With r2SCAN+U, we obtain for FeRh2O6 (space group P-31m, #162) a magnitude of the O quadrupole coupling constant of 4.18 MHz and a highest zero-field quadrupole resonance frequency of the O nuclei of 1.25 MHz.
With DFT (r2SCAN), we obtain for SrMgCu2Zn (space group Imm2) a magnitude of the Mg quadrupole coupling constant of 1.40 MHz, a highest zero-field quadrupole resonance frequency of the Mg nuclei of 0.418 MHz, a Vzz(Zn) of -3.73 ×10²¹ V/m², an asymmetry parameter η of the Zn EFG tensor of 0.13, a magnitude of the Zn quadrupole coupling constant of 11.0 MHz and a highest zero-field quadrupole resonance frequency of the Zn nuclei of 3.29 MHz.
Calculations on Rb3CaNi2F9 (space group P-3m1, #164) with r2SCAN+U yield a magnitude of the Ni quadrupole coupling constant of 0.141 MHz and a highest zero-field quadrupole resonance frequency of the Ni nuclei of 0.070 MHz.
With r2SCAN+rVV10, we obtain for Cs2PbIBrCl2 (space group I4mm) a magnitude of the Cl quadrupole coupling constant of 15.6 MHz and a highest zero-field quadrupole resonance frequency of the Cl nuclei of 7.84 MHz.
Calculations on Cu2CdGeSe3S (space group Cm, #8) with DFT (r2SCAN) yield a magnitude of the S quadrupole coupling constant of 19.5 MHz and a highest zero-field quadrupole resonance frequency of the S nuclei of 9.77 MHz.
With DFT (r2SCAN), we obtain for Zr2Cu3Al (space group P63/mmc, #194) a magnitude of the Cu quadrupole coupling constant of 2.95 MHz, a highest zero-field quadrupole resonance frequency of the Cu nuclei of 1.53 MHz, a Vzz(Al) of 0.70 ×10²¹ V/m², an asymmetry parameter η of the Al EFG tensor of 0.00, a magnitude of the Al quadrupole coupling constant of 2.47 MHz and a highest zero-field quadrupole resonance frequency of the Al nuclei of 0.740 MHz.
Calculations on LiMnGeO4 (space group Imma) with r2SCAN+U yield a magnitude of the Mn quadrupole coupling constant of 26.2 MHz, a highest zero-field quadrupole resonance frequency of the Mn nuclei of 7.04 MHz, a Vzz(Ge) of 4.87 ×10²¹ V/m², an asymmetry parameter η of the Ge EFG tensor of 0.83, a magnitude of the Ge quadrupole coupling constant of 23.1 MHz and a highest zero-field quadrupole resonance frequency of the Ge nuclei of 3.62 MHz.
Calculations on K3Co2Cl2F5 (space group Imm2, #44) with r2SCAN+U yield a magnitude of the Cl quadrupole coupling constant of 14.8 MHz and a highest zero-field quadrupole resonance frequency of the Cl nuclei of 7.41 MHz.
Calculations on MgCoTeO6 (space group P312) with r2SCAN+U yield a magnitude of the O quadrupole coupling constant of 7.66 MHz and a highest zero-field quadrupole resonance frequency of the O nuclei of 2.21 MHz.
Calculations on MgAuZn (space group P63/mmc, #194) with DFT (r2SCAN) yield a magnitude of the Zn quadrupole coupling constant of 18.5 MHz and a highest zero-field quadrupole resonance frequency of the Zn nuclei of 5.55 MHz.
Calculations on orthorhombic GdTiO3 with r2SCAN+U yield a magnitude of the Ti quadrupole coupling constant of 39.3 MHz and a highest zero-field quadrupole resonance frequency of the Ti nuclei of 7.98 MHz.
Calculations on BaSrMgSi2O7 (space group P21, #4) with DFT (r2SCAN) yield a magnitude of the Sr quadrupole coupling constant of 27.7 MHz, a highest zero-field quadrupole resonance frequency of the Sr nuclei of 4.52 MHz, a Vzz(Mg) of 1.84 ×10²¹ V/m², an asymmetry parameter η of the Mg EFG tensor of 0.03, a magnitude of the Mg quadrupole coupling constant of 8.86 MHz and a highest zero-field quadrupole resonance frequency of the Mg nuclei of 2.66 MHz.
With DFT (r2SCAN), we obtain for BaPdCu2Ga4 (space group R-3m, #166) a magnitude of the Cu quadrupole coupling constant of 1.21 MHz and a highest zero-field quadrupole resonance frequency of the Cu nuclei of 0.605 MHz.
With DFT (r2SCAN), we obtain for La2Co2Ge2N (space group C2/m) a magnitude of the Co quadrupole coupling constant of 31.7 MHz, a highest zero-field quadrupole resonance frequency of the Co nuclei of 6.79 MHz, a Vzz(Ge) of 8.62 ×10²¹ V/m², an asymmetry parameter η of the Ge EFG tensor of 0.26, a magnitude of the Ge quadrupole coupling constant of 40.9 MHz and a highest zero-field quadrupole resonance frequency of the Ge nuclei of 6.77 MHz.
With DFT (r2SCAN), we obtain for InNbO4 (space group Cmmm, #65) a magnitude of the Nb quadrupole coupling constant of 88.6 MHz and a highest zero-field quadrupole resonance frequency of the Nb nuclei of 13.5 MHz.
With DFT (r2SCAN), we obtain for LaHfPd2 (space group P4/mmm, #123) a magnitude of the Hf quadrupole coupling constant of 1185 MHz, a highest zero-field quadrupole resonance frequency of the Hf nuclei of 254 MHz, a Vzz(Pd) of -8.29 ×10²¹ V/m², an asymmetry parameter η of the Pd EFG tensor of 0.00, a magnitude of the Pd quadrupole coupling constant of 132 MHz and a highest zero-field quadrupole resonance frequency of the Pd nuclei of 39.7 MHz.
Calculations on Ba2Ag4GaSn3 (space group P-4m2, #115) with DFT (r2SCAN) yield a magnitude of the Ga quadrupole coupling constant of 17.4 MHz and a highest zero-field quadrupole resonance frequency of the Ga nuclei of 8.68 MHz.
Calculations on NdHO (space group P4/nmm, #129) with DFT (r2SCAN) yield a magnitude of the H quadrupole coupling constant of 0.0064 MHz and a highest zero-field quadrupole resonance frequency of the H nuclei of 0.0053 MHz.
With DFT (r2SCAN), we obtain for IrPdGa2 (space group P4/mmm, #123) a magnitude of the Ga quadrupole coupling constant of 9.12 MHz and a highest zero-field quadrupole resonance frequency of the Ga nuclei of 4.56 MHz.
Calculations on Ca2ZrPt7P3 (space group I-4m2) with DFT (r2SCAN) yield a magnitude of the Zr quadrupole coupling constant of 1.49 MHz and a highest zero-field quadrupole resonance frequency of the Zr nuclei of 0.448 MHz.
Calculations on BaGaSn (space group P3m1, #156) with DFT (r2SCAN) yield a magnitude of the Ga quadrupole coupling constant of 3.94 MHz, a highest zero-field quadrupole resonance frequency of the Ga nuclei of 1.97 MHz, a Vzz(Sn) of -4.90 ×10²¹ V/m² and an asymmetry parameter η of the Sn EFG tensor of 0.00.
Calculations on SrRuRhB2 (space group I-4m2, #119) with DFT (r2SCAN) yield a magnitude of the B quadrupole coupling constant of 1.57 MHz and a highest zero-field quadrupole resonance frequency of the B nuclei of 0.794 MHz.
Calculations on BaLa2MgRu (space group P4/mmm, #123) with DFT (r2SCAN) yield a magnitude of the La quadrupole coupling constant of 21.4 MHz, a highest zero-field quadrupole resonance frequency of the La nuclei of 4.57 MHz, a Vzz(Mg) of -3.24 ×10²¹ V/m², an asymmetry parameter η of the Mg EFG tensor of 0.00, a magnitude of the Mg quadrupole coupling constant of 15.6 MHz and a highest zero-field quadrupole resonance frequency of the Mg nuclei of 4.67 MHz.
Calculations on CsRb6Au2O (space group P1, #1) with DFT (r2SCAN) yield a magnitude of the O quadrupole coupling constant of 0.458 MHz and a highest zero-field quadrupole resonance frequency of the O nuclei of 0.135 MHz.
With r2SCAN+rVV10, we obtain for BiInSeS2 (space group P21/m, #11) a magnitude of the In quadrupole coupling constant of 309 MHz, a highest zero-field quadrupole resonance frequency of the In nuclei of 51.5 MHz, a Vzz(Se) of -17.9 ×10²¹ V/m² and an asymmetry parameter η of the Se EFG tensor of 0.79.
With r2SCAN+rVV10, we obtain for Ag2ZnGeTe4 (space group I-4) a magnitude of the Ge quadrupole coupling constant of 0.161 MHz, a highest zero-field quadrupole resonance frequency of the Ge nuclei of 0.027 MHz, a Vzz(Te) of 45.4 ×10²¹ V/m² and an asymmetry parameter η of the Te EFG tensor of 0.31.
With DFT (r2SCAN), we obtain for Ti2Pd3In2 (space group R-3m, #166) a magnitude of the In quadrupole coupling constant of 102 MHz and a highest zero-field quadrupole resonance frequency of the In nuclei of 17.0 MHz.
Calculations on Ba2Rh5Ge4 (space group Fmmm, #69) with DFT (r2SCAN) yield a magnitude of the Ge quadrupole coupling constant of 41.4 MHz and a highest zero-field quadrupole resonance frequency of the Ge nuclei of 6.72 MHz.
With r2SCAN+rVV10, we obtain for BaSr2InO (space group P4/mmm, #123) a magnitude of the Sr quadrupole coupling constant of 69.6 MHz, a highest zero-field quadrupole resonance frequency of the Sr nuclei of 11.6 MHz, a Vzz(In) of -6.81 ×10²¹ V/m², an asymmetry parameter η of the In EFG tensor of 0.97, a magnitude of the In quadrupole coupling constant of 127 MHz and a highest zero-field quadrupole resonance frequency of the In nuclei of 19.5 MHz.
With DFT (r2SCAN), we obtain for EuGe(BO3)2 (space group R-3) a magnitude of the Ge quadrupole coupling constant of 3.47 MHz, a highest zero-field quadrupole resonance frequency of the Ge nuclei of 0.578 MHz, a Vzz(B) of 2.74 ×10²¹ V/m², an asymmetry parameter η of the B EFG tensor of 0.00, a magnitude of the B quadrupole coupling constant of 2.69 MHz and a highest zero-field quadrupole resonance frequency of the B nuclei of 1.35 MHz.
Calculations on HfZrRh2Sb2 (space group R3m, #160) with DFT (r2SCAN) yield a magnitude of the Zr quadrupole coupling constant of 0.706 MHz and a highest zero-field quadrupole resonance frequency of the Zr nuclei of 0.212 MHz.
Calculations on C15H11CrNO3 (space group P-1, #2) with r2SCAN+rVV10 yield a magnitude of the Cr quadrupole coupling constant of 14.1 MHz and a highest zero-field quadrupole resonance frequency of the Cr nuclei of 7.04 MHz.